Sr$_2$Ag$_2$In (P4/mbm) by r²SCAN → average partial charge on strontium by Bader partitioning 1.33 e, average partial charge on silver by Bader partitioning -0.96 e, average partial charge on indium by Bader partitioning -0.74 e
KTlSe (P21/m) by r2SCAN+rVV10 → average partial charge on potassium by Bader partitioning 0.79 e, average partial charge on thallium by Bader partitioning 0.33 e, average partial charge on selenium by Bader partitioning -1.12 e